Computed values

DFT (r2SCAN) gives IrCu2Al in R3m a lattice constant a of 4.120 Å, a c lattice constant of 20.84 Å, a density of 11.26 g/cm^3, an average distance from each atom to its closest neighbor of 2.470 Å, a smallest first-neighbour distance of aluminum of 2.453 Å and a largest Al–ligand distance in the first coordination shell of 2.930 Å.